Simulation summary

In7Nb2C (R3m); r2SCAN, for the best-conducting or the mean polarisation; ħω_p of the lowest plasmon (most conductive polarisation or polarisation average) 13.02 eV
Cd3Si8C8 (P3m1), wavelength: 450, thickness: 10; PBEsol, for the best-conducting or the mean polarisation (remark: above a zero of ε1 at 1.55 eV that is too damped to count); ħω_p of the lowest plasmon (most conductive polarisation or polarisation average) 2.67 eV
PtCdIn (F-43m); r2SCAN, for the best-conducting or the mean polarisation (remark: above a zero of ε1 at 6.93 eV that is too damped to count); ħω_p of the lowest plasmon (most conductive polarisation or polarisation average) 8.73 eV
Y8B9F8 (Amm2); r2SCAN+rVV10, for the best-conducting or the mean polarisation; ħω_p of the lowest plasmon (most conductive polarisation or polarisation average) 2.02 eV
Ta3N4 (Pm-3m), wavelength: 633, thickness: 10; PBEsol, for the best-conducting or the mean polarisation; ħω_p of the lowest plasmon (most conductive polarisation or polarisation average) 1.92 eV
Rb2C6H (R-3m); r2SCAN+rVV10, for the best-conducting or the mean polarisation; ħω_p of the lowest plasmon (most conductive polarisation or polarisation average) 2.47 eV
Al14Ti2CaSi6 (Fd-3m), wavelength: 555, thickness: 10; PBEsol, for the best-conducting or the mean polarisation; ħω_p of the lowest plasmon (most conductive polarisation or polarisation average) 16.33 eV
PtY4Te3 (Pm-3m); r2SCAN+rVV10, for the best-conducting or the mean polarisation; ħω_p of the lowest plasmon (most conductive polarisation or polarisation average) 15.67 eV
BaRh2P2 (I4/mmm); r2SCAN, for the best-conducting or the mean polarisation; ħω_p of the lowest plasmon (most conductive polarisation or polarisation average) 11.36 eV
NiLuP (I41md); r2SCAN, for the best-conducting or the mean polarisation; ħω_p of the lowest plasmon (most conductive polarisation or polarisation average) 17.71 eV
Y5IrTe4 (R-3m); r2SCAN+rVV10, for the best-conducting or the mean polarisation (remark: above a zero of ε1 at 1.77 eV that is too damped to count); ħω_p of the lowest plasmon (most conductive polarisation or polarisation average) 15.79 eV
PdLiNa (Pnma); r2SCAN, for the best-conducting or the mean polarisation; ħω_p of the lowest plasmon (most conductive polarisation or polarisation average) 7.35 eV
Zr4CN3 (Pm-3m); r2SCAN, for the best-conducting or the mean polarisation; ħω_p of the lowest plasmon (most conductive polarisation or polarisation average) 2.61 eV
TaCd2AgF6 (P-31m); r2SCAN, for the best-conducting or the mean polarisation; ħω_p of the lowest plasmon (most conductive polarisation or polarisation average) 3.48 eV
Al2Pt2Mg (P-3m1), wavelength: 633, thickness: 10; PBEsol, for the best-conducting or the mean polarisation (remark: above a zero of ε1 at 2.12 eV that is too damped to count); ħω_p of the lowest plasmon (most conductive polarisation or polarisation average) 16.25 eV
GaYGe (I41md); r2SCAN+rVV10, for the best-conducting or the mean polarisation (remark: above a zero of ε1 at 0.21 eV that is too damped to count); ħω_p of the lowest plasmon (most conductive polarisation or polarisation average) 15.20 eV